Computed values

According to r²SCAN + harmonic transition-state theory, diffusion of interstitial carbon in intermetallic PtAl2 (Fm-3m) (lowest-energy state has C occupying a Pt site with that Pt displaced, partial pressures of CH4 and H2 both 1 bar, assuming dilute solution and no compound) (remark: not checked against measurements; the lowest interstitial has a host atom off its site, which may take a high barrier to reach; in the undisturbed crystal it would dissolve less, bind to vacancies more strongly and perhaps move faster) has a log10 of the permeability in atoms/(m s) (100 °C) of -35.4, a log10 of the permeability in atoms/(m s) (400 °C) of -7.0 and a log10 of the permeability in atoms/(m s) (800 °C) of 6.4. According to PBEsol ΔSCF on r²SCAN+rVV10 geometries, a Si atom (in SiH2; bonded to 2 H, and to 3 Ta of the surface) of the adsorbed product of the step SiH2Cl* → SiH2* + Cl* (earlier: SiH2Cl2 dissociates at its bond to Cl) on Ta(110) (clean surface) (areal coverage of 0.81 per square nanometer) (remark: not checked against measurements; the product may have lower forms) has a core-level Si 2p3/2 binding-energy shift (relative to Si bonded to 2 H and 2 Cl in gaseous SiH2Cl2, after adding the adsorbate-free surface's work function) of -4.83 eV. At the r²SCAN molecular dynamics level, the recoil ejection of F from the surface of clean Mo(100) + 20.2 F/nm² (T = 0 K, cell area A = 0.79 nm², E_recoil = 6.081 eV, outward and ⊥ surface, outermost F bound to 1 surface Mo, single trajectory) shows a magnetic moment within the F's atomic spheres (at 7.1 fs) of 0.01 μB, a magnetic moment within the F's atomic spheres (at 15.41 fs) of 0.18 μB, a magnetic moment within the F's atomic spheres (at 25.5 fs) of 0.34 μB, a magnetic moment within the F's atomic spheres (at 37.41 fs) of 0.43 μB and a magnetic moment within the F's atomic spheres (at 50.8 fs) of 0.51 μB. According to r²SCAN molecular dynamics, the recoil ejection of N from the surface of clean (10-10) surface of GaN (one trajectory with 8.135 eV imparted along the outward normal to the topmost atom, N, held to the surface by 3 N-Ga bonds, 0.99 nm² surface cell at 0 K) has a force pulling the N back (at 5.2 fs) of 4.02 eV/Å, a force pulling the N back (at 11.2 fs) of 5.65 eV/Å, a force pulling the N back (at 17.76 fs) of 1.68 eV/Å, a force pulling the N back (at 27.1 fs) of 1.28 eV/Å, a force pulling the N back (at 37.62 fs) of 0.99 eV/Å and a force pulling the N back (at 51.27 fs) of 0.74 eV/Å. According to hybrid DFT (HSE06), iridium replacing gallium (IrGa) in Ga3AlP4 (gallium aluminum phosphide) (P-43m) (ordered alloy, elemental reference states for all atomic chemical potentials) (remark: a lower state may be missing; a hybrid suits this metal reservoir poorly; not checked against measurements) has a formation energy with Fermi level in mid gap of 1.94 eV, a most stable charge with Fermi level in mid gap of 0.00 e, a formation energy with Fermi level at valence band top (charge +1) of 1.26 eV and a formation energy with Fermi level at valence band top (charge 0) of 1.94 eV. At the DFT (r2SCAN) level, a single Ir impurity atom in H-free SiOC glass with 9% C (charge state q = -1, electron chemical potential at midgap, average over the cells' most stable sites) (remark: not checked against measurements; the glass is a bond-switching model; the glass settled further in some cells) shows a solution energy (against bulk Ir) of 3.82 eV and a solution energy (against a free Ir atom) of -3.28 eV. At the ωB97M-V/SMD//B3LYP-D4 level, TS2 for Si–N bond cleavage in Si(NH2)2F–N(SiH3)2 (silicon nitride cluster model) by H2PO4⁻ in water (3 further explicit waters, etchant at 1 mol/L, associative path; at this point: H transfer) shows a Si-N Wiberg bond order (bond to the leaving group) of 0.78, an intrinsic atomic orbital charge on the central Si of 1.82 e and an intrinsic atomic orbital charge on the leaving N of -1.30 e. According to r²SCAN ΔSCF on r²SCAN+rVV10 geometries, a surface Zn atom (bonded to 3 O, and to F of the adsorbate; 1.2 Å below the adsorbate-free surface's top heavy atom) beside reacted NF3 (split into NO (with O from the slab, on O) and 3 × F (on Zn)) on hydroxylated wurtzite ZnO(0001), with 5.6 bridging OH per nm² (coverage 0.92 per nm²) (remark: its lab check passed, but had no case like this; the slab has an unscreened polarization field; other products may be lower) has a final-state (screening) part of the Zn 2p3/2 shift (relative to the substrate's own line) of 0.49 eV. At the hybrid DFT (HSE06) level, an O vacancy near the interface of amorphous La2O3 on amorphous SiO2 (1.8 Å into the amorphous La2O3 from interface 1, at a site bonded to 4 La) (remark: one site in one model; a metastable level; the glass itself may hold the carrier; the defect moves or rebonds away from this site; a nearby site is lower; a lower state of another sort isn't counted; not converged with the cell's size; a lower structure may be missing; this method missed its lab check; includes rebonding) shows a vertical level above valence band of amorphous La2O3 (charge +2 to +1) of 4.90 eV, a vertical level above valence band of amorphous La2O3 (charge +1 to +2) of 2.33 eV and a mass-weighted displacement ΔQ between the charge states (+2/+1) of 22.0 amu^½ Å. At the RPBE//r²SCAN+rVV10 level, the etch step (*O)SiF3 + HF(g) → *OH + SiF4(g) (HF breaking the last Si-O back bond; once the site has reacted with 2 HF) on non-crystalline SiO2 bearing 4.1 fluorine atoms per nm² (Si site with initial Si-F bond lengths of 1.56, 1.57 and 1.57 Å and Si-O of 1.60 Å, cleavage of the 1.60 Å bond, 1.45 nm² surface cell) (remark: not checked against measurements; one patch of a glass that a learned potential made; one site of one small amorphous model; the surface is metastable, as it has a lower form) shows an adsorption energy before reaction (negative if bound) of -0.20 eV, a reaction energy (from the separated reactants to the separated products) of -0.61 eV, a reaction energy (from the separated reactants to the adsorbed products, before desorption) of -0.06 eV and a desorption energy of the gaseous product of -0.55 eV. At the DFT (r2SCAN) level, bismuth replacing rhodium (BiRh) in intermetallic RhAl (Pm-3m) (remark: not checked against measurements; may not be converged with the cell's size) shows a solution energy (against bulk Bi and bulk Rh) of 6.86 eV. According to rev-vdW-DF2, the reaction Rh(CH2CHCH2)(CO)2* → Rh(CH2CHCH2)(CO)* + CO* on Si-terminated MnP-type RhSi(011) (axes b < a < c) precovered with 3.8 N(CH3)2 per nm² (1.58 nm² cell) (remark: this method missed its lab check on clean surfaces' barriers; the clean surface's value is doubtful) has an energy of the transition state less that on the clean surface, both relative to the gas of 1.02 eV. At the LAK with a full core hole on r²SCAN geometries level, an O atom (neighbours Ga at 1.83 Å (which has 4 O), In at 2.03 Å (5 O), In at 2.24 Å (6 O)) in amorphous InGaO_x (In/Ga = 1/1) (pristine structure from quench run 5, 1 eV line broadening, absolute energy scale set by the measured peak of ZnO) (remark: such values missed their lab check; a learned potential made the glass) shows an onset of the O K-edge absorption (where the cross-section reaches 0.25 Mb) of 531.60 eV, a centroid of the O K-edge absorption (over 528 to 548 eV) of 538.30 eV, a peak energy of the O K-edge absorption (1st of 2 peaks) of 534.7 eV and a peak energy of the O K-edge absorption (2nd of 2 peaks) of 541.4 eV. At the RPBE//rev-vdW-DF2 level, HCOO adsorbed on F-precovered Ir(211) with 12.8 F atoms per nm² (periodic surface cell of 1.09 square nanometres) (remark: the same calculation in rev-vdW-DF2 missed its lab check on clean surfaces) shows a formation energy (against H2O(g), CH4(g) and H2(g)) of 3.40 eV and a change in adsorption energy from the clean surface (positive if weaker) of 2.21 eV. At the r²SCAN+rVV10 level, the reaction Y-O + NH3 → Y-NH2 + H-O of one molecule with one Y-O bond in glassy Y2O3 (isolated glass, no molecule, typical Y–O bond 2.16 Å, attacked Y with 6 O, leaving O bonded to 4 Y, angles to the bond 87°, 100° and 105°) (remark: a learned potential made the glass) shows a Bader charge of the attacked Y of 2.19 e and a Bader charge of the leaving O of -1.44 e. According to TASK on r²SCAN geometries, P6_3mc ZnO with a substitutional Ti_Zn concentration of 5.9×10²⁰ cm⁻³ (1.39% of Zn sites) (periodic dopants in the neutral charge state, lattice vectors of the r2SCAN-relaxed undoped host, spin-orbit effects omitted) (remark: not checked against measurements) has a mean energy of the lowest Ti d level in the conduction band (above the valence band edge) of 3.29 eV, a bottom of the lowest Ti d level in the conduction band (above the valence band edge) of 3.24 eV, a top of the lowest Ti d level in the conduction band (above the valence band edge) of 3.32 eV, a filling of the lowest Ti d level in the conduction band of 7 % and a share on Ti of the lowest Ti d level in the conduction band of 71 %. According to DFT (r2SCAN), an O atom (neighbours Ga at 1.85 Å (which has 3 O), Ga at 1.86 Å (6 O), Zn at 1.99 Å (4 O); 3.16 Å from the defect) at an O vacancy holding one H (charge -1; as H on metal; the missing O was bonded to 2 Ga and 1 Zn; nearest metals Ga at 1.5 Å, Ga at 1.5 Å, Zn at 2.0 Å, Zn at 3.8 Å and In at 3.8 Å) in non-crystalline InGaZnO4 (remark: such values missed their lab check; a learned potential made the glass; metals trap two of the electrons, and in HSE06 such forms are almost never as stable as charge +1) has a quadrupole coupling C_Q of ¹⁷O of 3.05 MHz and a field-gradient asymmetry η of 0.80. At the r²SCAN on HSE06 geometries level, the tin-tungsten pair (SnHf–WHf) in monoclinic HfO2 (charge 0, spin 1, about C1 symmetry, nucleus: Hf with 7 O at 2.05 to 2.25 Å, 3.42 Å from the atom with the most spin) (remark: hardly checked against measurements for such a metal; the isotropic part lacks core polarization) shows an isotropic ¹⁷⁷Hf hyperfine coupling a of 8.10 MHz and an axial ¹⁷⁷Hf hyperfine coupling b (A∥ = a + 2b) of 0.26 MHz. At the PBEsol with a finer k-mesh on r²SCAN+rVV10 geometries level, a slab of Pca2_1 Hf0.5Zr0.5O2(111) in contact on both sides with the (111) surface of short-circuited iridium electrodes (6 cation planes thick, ordered alloy, fcc Ir strained to fit the film, abrupt single-domain model, polarization counted from cubic fluorite, with 1 O added for each outermost cation at its top interface, polarized away from the top interface) (remark: not checked against measurements; includes any change in the interface's reconstruction) shows an energy change from the stoichiometric interface (relative to O2 at 0 K, uncorrected) of -0.99 eV per O added. According to r²SCAN on HSE06 geometries, the nitrogen-zirconium pair (NO–ZrAl) in alpha-Al2O3 (charge -1, spin 1/2, about C1 symmetry, nucleus: O with 3 Al at 1.79 to 1.99 Å and 1 Zr at 2.09 Å, 2.09 Å from the atom with the most spin) (remark: in a test radical the isotropic part was over 25% off the all-electron value) has an isotropic ¹⁷O hyperfine coupling a of -4.41 MHz and an axial ¹⁷O hyperfine coupling b (A∥ = a + 2b) of -5.33 MHz. At the DFT-PBEsol level, polar orthorhombic (Pca21) HfO2 with C on 1.56% of the anion sites and compensating vacancies on 1.56% of the O sites (stress-free, Hf32CO62 cell, uniform polarization reversal through the tetragonal structure) (remark: the same calculation in r2SCAN+rVV10 missed its lab check; real films switch at far lower fields) shows an intrinsic coercive field from the path's steepest slope (forward) of 13.0 MV/cm and an intrinsic coercive field from the path's steepest slope (backward) of 12.3 MV/cm. At the DFT (r2SCAN) level, N_O in amorphous In-Ga-Zn-O (In:Ga:Zn = 5:1:6) (O site, original bond lengths 1.82 Å (Ga), 1.85 Å (Zn), 2.06 Å (In)) (remark: a learned potential made the glass; not checked against measurements, and a related check on crystals missed; one site in one model) shows a transition level above valence band (+1/-1) of 0.68 eV. According to DFT (r2SCAN), an O atom (bonded to 2 Ga and 1 Zn at 1.87 to 1.95 Å) in amorphous GaZnO_x (Ga/Zn = 1/1) (melt-quench model no. 8, without defects) (remark: such values missed their lab check; a learned potential made the glass) has a quadrupole coupling C_Q of ¹⁷O of 5.69 MHz and a field-gradient asymmetry η of 0.59. According to RPBE on rescaled r²SCAN geometries, B trapped at a vacancy of Al in Ru2Al3 (I4/mmm) (the lowest of the inequivalent Al sites, B next to 4 Ru and 1 Al, including the vacancy's formation, B taken from B2H6 with release of H2, removed Al referred to the pure element) (remark: not checked against measurements) has a solution energy (without zero-point energy) of 1.29 eV and a solution energy (with zero-point energy from r2SCAN) of 0.96 eV.